w-AlN, pair made of Li at the Al position and S at the N position, charge 0, spin 1/2, about Cs symmetry, nucleus: S with 1 Li at 2.17 Å and 3 Al at 2.19 to 2.26 Å, part of the defect, 3.12 Å from the atom with the most spin by DD-PBE0 on HSE06 geometries (remark: the isotropic part lacks core polarization) -> isotropic component of the sulfur-33 hyperfine interaction 11.8 MHz, ³³S anisotropic hf interaction constant b (A_parallel = a_iso + 2b) 4.66 MHz